formula & method & remark & minimum Zr-Si distance from the central atom to a ligand [Å] & longest Zr–Si distance from central atom to ligand [Å] & partial charge on the central Zr from IAO population analysis [e] & Bader charge of the central Zr atom [e] & spacing between the two central atoms [Å] \\
\hline
gaseous [Zr(SiH3)4]2 & PBE0-D3(BJ) & a species has a lower, rearranged form & 2.509 & 2.885 & 0.51 & 1.54 & 2.995 \\